{"compound": "one additional He atom incorporated in an amorphous Ti42Si8N50 matrix", "system": "avg. over cells, w/o ZPE", "method": "r2SCAN", "remark": "not checked against measurements; a cell of the glass isn't fully settled; a most stable site has a host atom moved to another place, and a lower one may have been missed; a learned potential made the glass", "insertion energy at the most favourable site per atom, with respect to He gas [eV]": 0.48}
{"compound": "hexagonal La2O3", "system": "H_{i}–H_{i} pair, charge 0, C2h symmetry, local vibrational mode: the 2nd highest of 4, mainly a rattling of the whole H2 molecule", "method": "r2SCAN", "fraction of the mode's kinetic energy on the other of the two defect H atoms": 0.48, "kinetic energy distribution (KED) fraction for one of the two H atoms in the defect": 0.48, "tilt of the oscillation direction away from the c-axis for the other H atom of the defect complex [°]": 89}
{"compound": "vapor-phase ligand metathesis of RuHF4 with BH3 giving RuH2F3 and BH2F", "method": "ωB97X-D3(BJ)", "B-F bond length in the second product (bond formed by the reaction) [angstrom]": 1.32, "MBO of the newly formed B–F bond in product 2": 1.21, "Hirshfeld charge at the B center of the second product [e]": 0.26}
{"compound": "the reaction IrO(chd)* → IrO* + chd* on Ir(100)", "system": "chd: 1,3-cyclohexadiene", "method": "harmonic transition-state theory on RPBE//rev-vdW-DF2", "remark": "the barrier may be far too high, as the path may not begin at the reactant's lowest pose; DFT didn't follow the whole path; the saddle is mainly another motion than the bond's breaking", "200 °C forward rate constant, log10(k/s⁻¹)": -5.5, "300 °C forward rate constant, log10(k/s⁻¹)": -2.4, "400 °C forward rate constant, log10(k/s⁻¹)": -0.1, "log10(k_rev/s⁻¹) at 300 °C, per site at unit coverages": -14.0}
{"compound": "HfC", "space_group": "Fm-3m", "system": "vacancy-mediated manganese diffusion, substitutional on the Hf site, paired with a Hf vacancy, chemical potentials limited by the elemental phases or spontaneous vacancy formation, competing compounds neglected", "method": "RPBE on r2SCAN geometries", "remark": "the same calculation in r2SCAN missed its lab check; a lower path may be missing; diffusion in real samples may be far faster", "activation energy of diffusion with equilibrium vacancies, Hf-rich [eV]": 10.85, "activation energy of diffusion with equilibrium vacancies, C-rich [eV]": 9.73}
{"compound": "free-standing (100) slab of polar orthorhombic (Pca21) Hf0.5Zr0.5O2 with 6 cation layers", "system": "polar axis [001], Hf planes alternating with Zr planes, O → 2 Cl substitution at a coverage of 1 per 26 Å² on each surface", "method": "r2SCAN on r2SCAN+rVV10 geometries", "remark": "not checked against measurements", "vacuum level on the side the polarization points toward minus that on the opposite side [eV]": -0.55}
{"compound": "a single Zn adatom at a close-packed step of Au(100)", "method": "PBEsol", "remark": "the same calculation in r2SCAN+rVV10 missed its lab check on metal adatoms", "energy change on adsorbing a free atom at the step's foot (negative if bound) [eV]": -2.122}
{"compound": "SiHCl3* dissociating to SiHCl2* + Cl* on Co/Si-terminated CoSi(100) at 0.6 iPr-dad/nm²", "system": "1.56 nm² cell, iPr-dad: 1,4-diisopropyl-1,4-diazabutadiene", "method": "harmonic transition-state theory on optB88-vdW//rev-vdW-DF2", "remark": "the same calculation in rev-vdW-DF2 missed its lab check on clean surfaces' barriers", "200 °C forward rate constant, log10(k/s⁻¹)": 7.6, "300 °C forward rate constant, log10(k/s⁻¹)": 8.5, "400 °C forward rate constant, log10(k/s⁻¹)": 9.2, "log10(k_rev/s⁻¹) at 300 °C, per site at unit coverages": 6.0, "log10 of the unblocked reaction probability per gas-surface encounter at 300 °C (no blocking by the layer)": 0.0}